hybrid DFT (HSE06) run on beta-silicon nitride, B at the Si position paired with Al at the Si position, charge -1, spin 1/2, about Cs symmetry, nucleus: N with 1 B at 1.63 Å, 1 Si at 1.78 Å and 1 Al at 1.90 Å, with the most spin finished: smallest-magnitude principal value of the ¹⁴N hyperfine tensor = -8.13 MHz, ¹⁴N principal hyperfine coupling constant (middle by magnitude) = -8.31 MHz, A(¹⁴N) principal value (largest in magnitude) = 105 MHz, core-polarization contribution to the ¹⁴N isotropic hyperfine coupling constant = -37.8 MHz
hybrid DFT (HSE06) run on alpha-aluminum oxide, Ga at the Al position paired with Cl at the O position, charge 0, spin 1/2, about C1 symmetry, nucleus: Al with 5 O at 1.78 to 2.00 Å and 1 Cl at 2.13 Å, 4.18 Å from the atom with the most spin (remark: this charge is never the stable one; the isotropic part lacks core polarization) finished: principal ²⁷Al hyperfine coupling of smallest magnitude = 11.0 MHz, intermediate-magnitude principal value of the ²⁷Al hyperfine tensor = 11.2 MHz, ²⁷Al principal hyperfine constant Aii (largest in magnitude) = 13.1 MHz